Calculated properties

Within r²SCAN, monoclinic CaMgAl$_{2}$Si$_{2}$N$_{6}$ [Pc] is found to have a modulus of rigidity of 108 GPa and a modulus of elasticity of 272 GPa.

Mg13Co3O16 [Pm-3m] was studied in HSE, where its volume per atom equals 9.3 Å^3/atom.

Within r2SCANh, InGa2Sb3 [Cmc21] is found to have a calculated smallest valence-to-conduction band separation at the same k-point of 0.74 eV, a calculated band gap including spin-orbit coupling of 0.50 eV, a mass density of 5.62 g cm⁻³ and a decomposition energy (negative if stable) of 17 meV/atom.

Pt4AlTe4Br3 [P-3m1] was studied in r2SCAN+rVV10, where its formation energy from the elements equals -0.48 eV atom⁻¹.

Within HSE, orthorhombic KCuHfS$_{3}$ [Cmcm] is found to have a net spin moment of 0.00 μB per atom.

a trigonal Ta$_{2}$CSe(0001) slab [P3m1] was studied in r²SCAN, where its γ$_{surf}$ equals 0.05 J m⁻².

Within r²SCAN, monoclinic LiTa$_{4}$Os$_{5}$ [C2/m] is found to have a formation energy from the elements of -0.38 eV atom⁻¹.

orthorhombic Zr$_{23}$TiO$_{24}$N$_{16}$ [Pmm2] was studied in r2SCANh, where its formation energy from the elements equals -2.91 eV atom⁻¹.